compound	symmetry	method	remark	result
SrBiO3	R-3c	HSE06 with spin–orbit coupling	-	n_i(300 K) 9e+20 per cm³; n_i(600 K) 9.4e+20 per cm³; n_i(900 K) 1e+21 per cm³
YNbN2	No. 194	r2SCAN with spin–orbit coupling	The undoped crystal's own electrons and holes change the coefficient by 10 μV/K or more up to 10¹⁸ per cm³ at 300 K, up to 10¹⁹ at 600 K and up to 10²⁰ at 900 K, and the second set's often at heavier doping and lower temperature too. Those values, of which some even have their sign reversed, hang on the gap, and on giving electrons and holes the same relaxation time. r2SCAN usually makes a gap too narrow. HSE06 gives these bands a gap of 0.35 eV	n_i(300 K) 1.5e+18 per cm³; n_i(600 K) 8.9e+18 per cm³; n_i(900 K) 2.3e+19 per cm³
BaZnGe	No. 194	r2SCAN with spin–orbit coupling	The undoped crystal's own electrons and holes change the coefficient by 10 μV/K or more up to 10²¹ per cm³ at 300 K, up to 10²¹ at 600 K and up to 10²¹ at 900 K, and the second set's often at heavier doping and lower temperature too. Those values, of which some even have their sign reversed, hang on the overlap, and on giving electrons and holes the same relaxation time. r2SCAN can close a real gap. HSE06 gives these bands no gap	n_i(300 K) 4.9e+20 per cm³; n_i(600 K) 5.3e+20 per cm³; n_i(900 K) 6.1e+20 per cm³
CuZn2GaTe4	No. 121	HSE06 with spin–orbit coupling	-	n_i(900 K) 3.6e+15 per cm³
TeSe4	Cc	r2SCAN with spin–orbit coupling	The undoped crystal's own electrons and holes change the coefficient by 10 μV/K or more up to 10¹⁸ per cm³ at 600 K and up to 10¹⁹ at 900 K, and the second set's often at heavier doping and lower temperature too. Those values hang on the gap, and on giving electrons and holes the same relaxation time. r2SCAN usually makes a gap too narrow. HSE06 gives these bands a gap of 1.09 eV	n_i(600 K) 2.2e+17 per cm³; n_i(900 K) 4.1e+18 per cm³
YbMg2Bi2	No. 164	r2SCAN with spin–orbit coupling	The undoped crystal's own electrons and holes change the coefficient by 10 μV/K or more up to 10²¹ per cm³ at 300 K, up to 10²¹ at 600 K and up to 10²¹ at 900 K, and the second set's often at heavier doping and lower temperature too. Those values, of which some even have their sign reversed, hang on the overlap, and on giving electrons and holes the same relaxation time. r2SCAN can close a real gap; The holes are so heavy that they may hop rather than move in bands, which the calculation assumes	n_i(300 K) 2.4e+20 per cm³; n_i(600 K) 5.7e+20 per cm³; n_i(900 K) 9.8e+20 per cm³
tetradymite-type Bi2Te2Se	-	r2SCAN with spin–orbit coupling	The undoped crystal's own electrons and holes change the coefficient by 10 μV/K or more up to 10¹⁸ per cm³ at 300 K, up to 10¹⁹ at 600 K and up to 10²⁰ at 900 K, and the second set's often at heavier doping and lower temperature too. Those values, of which some even have their sign reversed, hang on the gap, and on giving electrons and holes the same relaxation time. r2SCAN usually makes a gap too narrow. HSE06 gives these bands a gap of 0.27 eV	n_i(300 K) 2e+17 per cm³; n_i(600 K) 5.2e+18 per cm³; n_i(900 K) 2.1e+19 per cm³
La5GaSe8	No. 82	HSE06 with spin–orbit coupling	-	n_i(900 K) 3.6e+15 per cm³
CaZnAs	No. 12	r2SCAN with spin–orbit coupling	The undoped crystal's own electrons and holes change the coefficient by 10 μV/K or more up to 10¹⁸ per cm³ at 600 K and up to 10¹⁹ at 900 K, and the second set's often at heavier doping and lower temperature too. Those values hang on the gap, and on giving electrons and holes the same relaxation time. r2SCAN usually makes a gap too narrow. HSE06 gives these bands a gap of 0.77 eV	n_i(300 K) 1.1e+14 per cm³; n_i(600 K) 1.4e+17 per cm³; n_i(900 K) 2.3e+18 per cm³
Sr2CaIn2As4	No. 12	HSE06 with spin–orbit coupling	-	n_i(600 K) 4.1e+16 per cm³; n_i(900 K) 8.7e+17 per cm³
BiRuTe	No. 14	HSE06 with spin–orbit coupling	-	n_i(600 K) 6.1e+16 per cm³; n_i(900 K) 2e+18 per cm³
SrIn2P2	No. 166	HSE06 with spin–orbit coupling	-	n_i(600 K) 6.6e+14 per cm³; n_i(900 K) 3.6e+16 per cm³
Mg2ZnP2	No. 156	r2SCAN with spin–orbit coupling	-	n_i(900 K) 2.4e+16 per cm³
diarsenic triselenide	No. 164	r2SCAN with spin–orbit coupling	The undoped crystal's own electrons and holes change the coefficient by 10 μV/K or more up to 10¹⁸ per cm³ at 600 K and up to 10¹⁹ at 900 K, and the second set's often at heavier doping and lower temperature too. Those values, of which some even have their sign reversed, hang on the gap, and on giving electrons and holes the same relaxation time. r2SCAN usually makes a gap too narrow. HSE06 gives these bands a gap of 0.83 eV	n_i(600 K) 2e+17 per cm³; n_i(900 K) 3.4e+18 per cm³
Bi2Ge2Te5	No. 160	r2SCAN with spin–orbit coupling	The undoped crystal's own electrons and holes change the coefficient by 10 μV/K or more up to 10¹⁹ per cm³ at 300 K, up to 10²⁰ at 600 K and up to 10²⁰ at 900 K, and the second set's often at heavier doping and lower temperature too. Those values, of which some even have their sign reversed, hang on the overlap, and on giving electrons and holes the same relaxation time. r2SCAN can close a real gap. HSE06 gives these bands no gap	n_i(300 K) 2.5e+19 per cm³; n_i(600 K) 6.7e+19 per cm³; n_i(900 K) 1.3e+20 per cm³
SnS	Cmc21	HSE06 with spin–orbit coupling	-	n_i(900 K) 8.5e+15 per cm³
Cu2MgGeTe4	No. 121	r2SCAN with spin–orbit coupling	The undoped crystal's own electrons and holes change the coefficient by 10 μV/K or more up to 10¹⁸ per cm³ at 300 K, up to 10¹⁹ at 600 K and up to 10²⁰ at 900 K, and the second set's often at heavier doping and lower temperature too. Those values hang on the gap, and on giving electrons and holes the same relaxation time. r2SCAN usually makes a gap too narrow. HSE06 gives these bands a gap of 0.71 eV	n_i(300 K) 1.4e+17 per cm³; n_i(600 K) 4.1e+18 per cm³; n_i(900 K) 1.9e+19 per cm³
HfCuGe	I4/mmm	r2SCAN with spin–orbit coupling	The undoped crystal's own electrons and holes change the coefficient by 10 μV/K or more up to 10²¹ per cm³ at 300 K, up to 10²¹ at 600 K and up to 10²¹ at 900 K, and the second set's often at heavier doping and lower temperature too. Those values hang on the overlap, and on giving electrons and holes the same relaxation time. HSE06 gives these bands no gap	n_i(300 K) 5e+21 per cm³; n_i(600 K) 5.1e+21 per cm³; n_i(900 K) 5.1e+21 per cm³
pyrite-type ruthenium diselenide	-	r2SCAN with spin–orbit coupling	The undoped crystal's own electrons and holes change the coefficient by 10 μV/K or more up to 10¹⁹ per cm³ at 600 K and up to 10²⁰ at 900 K, and the second set's often at heavier doping and lower temperature too. Those values, of which some even have their sign reversed, hang on the gap, and on giving electrons and holes the same relaxation time. r2SCAN usually makes a gap too narrow. HSE06 gives these bands a gap of 1.24 eV	n_i(300 K) 3.3e+15 per cm³; n_i(600 K) 1.4e+18 per cm³; n_i(900 K) 1.3e+19 per cm³
Bi2O2Te	I4/mmm	HSE06 with spin–orbit coupling	-	n_i(300 K) 6.5e+18 per cm³; n_i(600 K) 2.7e+19 per cm³; n_i(900 K) 5.8e+19 per cm³
BaSrGaGeN	No. 11	HSE06 with spin–orbit coupling	-	n_i(300 K) 1.6e+16 per cm³; n_i(600 K) 1.6e+18 per cm³; n_i(900 K) 1e+19 per cm³
Sr2HfS4	No. 55	r2SCAN with spin–orbit coupling	-	n_i(900 K) 1.3e+15 per cm³
CaZnGe	P-6m2	HSE06 with spin–orbit coupling	-	n_i(300 K) 5.8e+20 per cm³; n_i(600 K) 6.2e+20 per cm³; n_i(900 K) 6.9e+20 per cm³
Rb3Au7	No. 65	r2SCAN with spin–orbit coupling	The undoped crystal's own electrons and holes change the coefficient by 10 μV/K or more up to 10²¹ per cm³ at 300 K, up to 10²¹ at 600 K and up to 10²¹ at 900 K, and the second set's often at heavier doping and lower temperature too. Those values, of which some even have their sign reversed, hang on the overlap, and on giving electrons and holes the same relaxation time. r2SCAN can close a real gap. HSE06 gives these bands no gap	n_i(300 K) 8.2e+20 per cm³; n_i(600 K) 8.5e+20 per cm³; n_i(900 K) 9.1e+20 per cm³